We ran rVV10 on Nb2CP2 [C2/m] and found that its computed band gap is 0.0 eV.
When Cr2MoRu [R-3m] is calculated with PBEsol+DMFT, the computed band gap is 0.0 eV.